Calculated properties

According to DFT-PBEsol, orthorhombic CsK3Cl4 [Cmmm] has an average volume per atom of 33.2 Å³ per atom.
According to DFT-PBEsol, Pd4Ag [C2/m] (remark: doubtful: it relaxed to a cell whose proportions differ from the given one's by over 8%) has a theoretical energy gap of 0.00 eV.
According to PET-OMat-S (machine-learned potential), tetragonal Al3P2As [I-4m2] has a C44 of 56.46 GPa, a Poisson's ratio (Voigt–Reuss–Hill average) of 0.260, an empirically estimated Vickers hardness of 6.652 GPa, a longitudinal sound velocity vl (polycrystalline) of 6.997 km/s, a transverse elastic wave velocity in the polycrystal of 3.984 km/s and a Debye temperature from elastic constants of 472.5 K.
At the PET-OMat-S (machine-learned potential) level, Ti2MoZr6N3 [C2/m] shows a formation energy from the elements of -0.86 eV/atom.
According to PET-OMat-S (machine-learned potential), orthorhombic HfAgNiCu [Pmmm] has a polycrystalline shear modulus in the Voigt-Reuss-Hill approximation of 29.83 GPa, a Hill-averaged Young's modulus of 83.04 GPa, a Poisson's ratio (Voigt–Reuss–Hill average) of 0.392, a longitudinal sound velocity vl (polycrystalline) of 3.901 km/s, a transverse elastic wave velocity in the polycrystal of 1.643 km/s and a Debye temperature from elastic constants of 222.6 K.
At the MS0 level, trigonal In2AlNAs2 [P3m1] shows a density of states within about 0.2 eV of the Fermi energy of 0.089 states/eV per atom.
According to DFT-PBEsol, rhombohedral Pb6HgSTe6 [R3m] has a lowest optical phonon frequency at Γ (imaginary shown as negative) of 18.11 cm⁻¹.
At the hybrid DFT (HSE06) level, ZrV2C2 [R-3m] shows a lowest optical phonon frequency at Γ (imaginary shown as negative) of 136.7 cm⁻¹.
At the DFT-PBEsol level, tetragonal CoNi3Ga4Ge4 [I-42m] (-3.6% uniaxial strain along [110]) shows an average volume per atom of 14.0 Å³ per atom.
According to hybrid DFT (HSE06), rhombohedral Mg2Pb2SnS5 [R3m] has a theoretical min. direct gap of 1.227 eV and a harmonic average of the effective mass of holes over crystal directions of 0.293 m_0.
At the DFT-PBEsol level, orthorhombic La2Ni2AsP [Amm2] shows an average volume per atom of 19.2 Å³ per atom.
According to DFT (r2SCAN), rhombohedral RaSrBr4 [R-3m] has an average volume per atom of 37.5 Å³ per atom.
At the RPA@PBEsol level, orthorhombic ZrPd3Au2 [Cmmm] (remark: doubtful: it includes the strain energy of another functional's geometry) shows a formation energy from the elements of -0.59 eV/atom.
According to DFT (r2SCAN), monoclinic Cu3Si2 [C2/m] has a lowest optical phonon frequency at Γ (imaginary shown as negative) of 120.9 cm⁻¹.
At the DFT (r2SCAN) level, monoclinic MgBe2S3 [Cc] shows an average volume per atom of 16.9 Å³ per atom.
According to PET-OMAD-S (machine-learned potential), D019 YMg3 [P63/mmc] has a C44 of 22.50 GPa, a Poisson's ratio (Voigt–Reuss–Hill average) of 0.244, a longitudinal sound velocity vl (polycrystalline) of 5.103 km/s, a transverse elastic wave velocity in the polycrystal of 2.967 km/s and a Debye temperature from elastic constants of 338.4 K.
According to hybrid DFT (HSE06), cubic TaRhSn [F-43m] has an average volume per atom of 19.2 Å³ per atom.
At the hybrid DFT (HSE06) level, rhombohedral Mg2Cd4ZnS7 [R3m] shows a theoretical energy gap of 2.56 eV.
According to DFT-PBEsol, chalcopyrite magnesium silicon nitride (+3% biaxial strain in the (001) plane, other dimensions held) has a strain energy Es of 22.42 meV/atom and a mean in-plane stress σ∥ (positive = tensile) of 10.69 GPa.
According to DFT-PBEsol, BeAu2Br4 [I-42m] (remark: doubtful) has a mean electronic dielectric constant ε∞ of 5.441 and a directionally averaged long-wavelength refractive index of 2.333.
At the DFT (r2SCAN) level, rhombohedral KLu2NbO6 [R3] shows an average volume per atom of 14.0 Å³ per atom.
According to optPBE-vdW, davemaoite (calcium metasilicate) [Pm-3m] (+4.5% biaxial strain in the (110) plane) has a theoretical energy gap of 2.32 eV.
At the DFT (LDA) level, cubic Mn2OsSi [F-43m] (remark: not the ground state; doubtful) shows a density of states within about 0.2 eV of the Fermi energy of 0.419 states/eV per atom, an average vF of 2.326 10⁵ m/s, a DOS spin polarization near EF of 85.65 % and a maximum spin magnetic moment on a single atom of 2.636 Bohr magnetons.
According to HSE06+D3(BJ), rhombohedral cadmium germanium nitride [R3m] has a theoretical energy gap of 0.00 eV.